compound & system & functional & remark & segregation energy from its most stable site in bulk Cu (negative if bound) (most stable site) [eV] \\
\hline
Ta at the Σ3 (111)[1-10] symmetric tilt grain boundary (coherent twin) in fcc Cu & 1.51 solute atoms per nm² & DFT (PBEsol) & the same calculation in r2SCAN missed its lab check; the solute's site lies off the boundary plane & 0.00 \\